First-principles data

- RuAl (CsCl structure) Σ3 (112)[11̄0] STGB containing Si substituted for Ru, areal solute density 1.15 atoms/nm²: DFT (r2SCAN) (remark: not checked against measurements) lowest segregation energy relative to the same kind of site in bulk RuAl (negative if bound) -0.74 eV